Simulation summary

| Compound | Space group | Functional | Enthalpy of formation [eV atom⁻¹] |
|---|---|---|---|
| In3SbS6 | P21/m | HSEsol | -0.56 |
| hexagonal Hf$_3$GaC$_2$ | P6$_3$/mmc | r2SCAN meta-GGA | -0.95 |
| Cs3Sc8Zr3Se16 | R3m | DFT (PBEsol) | -1.61 |
| scheelite-type lutetium orthovanadate | - | DFT (PBEsol) | -3.02 |
| hexagonal ThIrGe | P6$_3$/mmc | r2SCAN meta-GGA | -0.97 |
| triclinic In$_{17}$RuMo$_2$SbO$_{36}$ | P1 | r2SCAN meta-GGA | -1.80 |
| monoclinic PdBi$_3$ | P2/c | r2SCAN meta-GGA | -0.12 |
| cubic Ca$_4$SnAs$_4$ | P$\bar{4}$3n | r2SCAN meta-GGA | -1.11 |